GdScGe in I4/mmm, no. 139 was studied in v2-sregTM, where its electronic DOS in a window of about ±0.2 eV centered on the Fermi energy equals 0.637 states/eV per atom, its spin polarisation near the Fermi level equals 30.39 % and its maximum local spin moment equals 7.028 Bohr magnetons.
Within SevenNet-l3i5 (machine-learned potential), BaMnRuP2 in I-4m2 is found to have a lowest zone-centre optic mode frequency (negative when imaginary) of 77.30 cm-1.
Ti3CuAl2 in P2/m was studied in PBEsol+DMFT, where its highest long-lived on-site d-electron moment in the paramagnetic (PM) phase equals 0.355 Bohr magnetons, its maximum equal-time d-shell moment equals 1.688 Bohr magnetons and its mass enhancement m*/m equals 1.366.
Within r²SCAN, a substitutional Ni impurity at the Al site (Ni_{Al}) in theta-Al2Cu (Ni doping level: 25%) is found to have an electronic DOS in a window of about ±0.4 eV centered on the Fermi energy of 0.389 states/eV per atom.
Hg3Mg6SeS5Te3 in P31m, no. 157 was studied in HSE06, where its theoretical band-gap energy equals 1.0 eV.
A 2D form of PbCdBr2I2 in C2/m, no. 12 (4L) was studied in PBEsol+D3(BJ), where its conduction band minimum below the vacuum level equals 3.7 eV.
A substitutional O impurity at the S site (O_{S}) (6-fold site) in Nb6SnS8 in P-3, no. 147 (1 of 16 replaced) was studied in LDA (remark: doubtful: it includes the strain energy of another functional's geometry), where its energy of substitution equals -0.9 eV.
Ir5Pt(110) in P4/mmm, no. 123 (7.7 Å thick film) was studied in r²SCAN (remark: doubtful), where its electronic DOS in a window of about ±0.2 eV centered on the Fermi energy equals 1.401 states/eV per atom.
Within GGA-PBEsol, a neutral Ag-on-Ta antisite in Ta2AgAl3 in P63/mmc (36-atom cell, from the pure elements) is found to have an E_form of 1.9 eV.
Ca2MnAlO5 in Cm, no. 8 was studied in r2SCAN+rVV10, where its electronic DOS in a window of about ±0.4 eV centered on the Fermi energy equals 0.072 states/eV per atom, its spin polarisation near the Fermi level equals 100 % and its maximum local spin moment equals 3.461 Bohr magnetons.
A neutral vacant vanadium site (Va_{V}) (site 1 of 2) in W2V2S7Se in Cm, no. 8 (24-site supercell) was studied in r2SCAN+D3(BJ) (remark: doubtful: the cell, or its vacuum, may be too small for this result), where its electronic DOS in a window of about ±0.4 eV centered on the Fermi energy equals 0.189 states/eV per atom, its spin polarisation near the Fermi level equals 22.56 %, its net spin magnetisation per cell equals 1.05 Bohr magnetons and its maximum local spin moment equals 0.638 Bohr magnetons.
Within r²SCAN, PbSnSe2 in Cmmm is found to have a lattice parameter a of 8.623 Å, a b-axis length of 17.21 Å, a length of lattice vector c of 6.122 Å, a theoretical density of 7.074 g cm⁻³, an average nearest-neighbor distance of 3.022 Å and a minimum nearest-neighbour distance of 3.004 Å.